1. BeP₂ [C2/c], Al-for-P substitution (site 1 of 5), on 1 of 16 sublattice sites: r²SCAN substitution energy E_sub 2.30 eV
2. PdZn₈ [I4/mmm], Li-for-Zn substitution (next to 2 Pd and 10 Zn), on 1 of 24 sublattice sites: HSE (remark: doubtful: it includes the strain energy of another functional's geometry) substitution energy E_sub -0.72 eV
3. stannite-type Cu₂CdSnTe₄, Si-for-Cd substitution, on 1 of 4 sublattice sites: GGA-PBEsol (remark: doubtful) substitution energy E_sub 1.55 eV
4. Ga₈PAs₆Sb [Pm], Sn-for-As substitution (site 6 of 6), on 1 of 12 sublattice sites: HSE (remark: doubtful: it includes the strain energy of another functional's geometry) substitution energy E_sub 1.98 eV
5. Mg2Y3Au3In [Cm], Hg substituting for Au (next to 2 In, 4 Mg and 3 Y), 1 in 9: PET-OMat-S (machine-learned potential) substitution energy E_sub 0.99 eV
6. L12-ordered CoPt₃, Pd-for-Co substitution, on 1 of 8 sublattice sites: GGA-PBEsol substitution energy E_sub -0.05 eV
7. CrIr₃ [Pm-3m], Nb-for-Cr substitution, on 1 of 8 sublattice sites: MACE-MPA-0 (machine-learned potential) substitution energy E_sub -1.15 eV
8. In₃Al₃P₅As [P1], Si-for-In substitution (site 2 of 3), on 1 of 6 sublattice sites: PET-OMat-S (machine-learned potential) substitution energy E_sub 0.65 eV
9. GeBi₂Te₄ [R-3m], Mg-for-Bi substitution, on 1 of 8 sublattice sites: rVV10 substitution energy E_sub -0.61 eV
10. FeGe₂ [I4/mcm], Co-for-Fe substitution, on 1 of 8 sublattice sites: r2SCAN+rVV10 (remark: doubtful: it includes the strain energy of another functional's geometry) substitution energy E_sub -0.01 eV
11. Sr₃PtSn₃ [P-1], La-for-Sr substitution (15-fold site), on 1 of 12 sublattice sites: r2SCAN+SOC (remark: doubtful: it includes the strain energy of another functional's geometry) substitution energy E_sub -0.54 eV
12. IrCoCu₂Al₆ [P3m1], Pt-for-Ir substitution, on 1 of 4 sublattice sites: r2SCAN+rVV10 substitution energy E_sub -0.31 eV
13. MnTe [I-4m2], Se-for-Te substitution, on 1 of 16 sublattice sites: PET-OMat-S (machine-learned potential) (remark: doubtful) substitution energy E_sub -0.53 eV
14. Al₂B₃As₃Sb₂ [C2], Ga-for-Al substitution (site 2 of 2), on 1 of 10 sublattice sites: PET-OMat-S (machine-learned potential) substitution energy E_sub 0.07 eV
15. CsLiHgSe2 [I-4m2], Zn substituting for Li, 1 in 5: r2SCAN+rVV10 substitution energy E_sub 2.23 eV
16. β-MoGe₂ [I4/mmm], Sc-for-Ge substitution, on 1 of 18 sublattice sites: r²SCAN substitution energy E_sub -0.48 eV
17. Ge₆Si₅C [Pmm2], In-for-Si substitution (site 2 of 5), on 1 of 20 sublattice sites: GGA-PBEsol substitution energy E_sub 0.10 eV
18. Cd2ZnWO6 [P21/c], Sb substituting for Zn, 1 in 4: SG4 (remark: doubtful: it includes the strain energy of another functional's geometry) substitution energy E_sub 1.95 eV
19. Ta₄N₅ [I4/m], Sb-for-Ta substitution, on 1 of 16 sublattice sites: r2SCAN+SOC (remark: doubtful: it includes the strain energy of another functional's geometry) substitution energy E_sub 6.72 eV
20. rock-salt PbS, Ru-for-Pb substitution, on 1 of 16 sublattice sites: DFT-LDA (remark: doubtful: it includes the strain energy of another functional's geometry) substitution energy E_sub 2.82 eV
21. A15 Mo₃Si, Ta-for-Mo substitution, on 1 of 24 sublattice sites: PET-MAD-S 1.6 (machine-learned potential) substitution energy E_sub -0.19 eV
22. LaNiSiN [P4/nmm], C substituting for N, 1 in 8: GGA-PBEsol substitution energy E_sub 2.78 eV
23. InGa₃P₂As₂ [P-4m2], N-for-P substitution, on 1 of 8 sublattice sites: MS-PBEl (remark: doubtful: it includes the strain energy of another functional's geometry) substitution energy E_sub 1.67 eV
24. AgCuHgSiSe4 [I-4], In substituting for Hg, 1 in 4: vdW-DF2 (remark: doubtful: it includes the strain energy of another functional's geometry) substitution energy E_sub -0.93 eV